Computed values

Q: What does r²SCAN give for MgAuIn in F-43m?
A: The volume per atom is 22.4 Å^3/atom.